First-principles data

According to DFT-LDA, CdIn2SiP4 in I-42m, #121 has a hole effective mass (harmonic mean over directions) of 0.360 m_e and a highest phonon frequency at q = 0 for the cell used in the calculation of 459.8 cm-1.